| Formula | Symmetry | Functional | Result |
|---|---|---|---|
| Rb2O3H | #69 | r2SCAN shifted to the HSE06 gap | real part of the refractive index for E ∥ a at 589 nm 1.52; refractive index along the b axis at 589 nm 1.56; n (E ∥ c, λ = 589 nm) 1.66 |
| ZrLiRbTe3 | #11 | r2SCAN+SOC | magnitude of the valence-band spin splitting 0.00 meV; valence-band spin-splitting strength αv 0.00 eV Å; conduction band spin-splitting energy 0.00 meV; conduction-band spin-splitting coefficient α 0.00 eV Å |
| KCs2SbBr6 | #14 | r2SCAN+rVV10 | E above hull 26 meV atom⁻¹; E_coh per atom 2.94 eV atom⁻¹; density 3.87 g cm⁻³; formation energy with SOC -1.514 eV atom⁻¹ |
| MgMoRu2 | Fm-3m | r2SCAN meta-GGA | Drude plasma energy ħΩ_p 2.74 eV; RMS Fermi velocity 5.16 ×10⁵ m/s; figure of merit ρ0λ 35.6 ×10⁻¹⁶ Ω m² |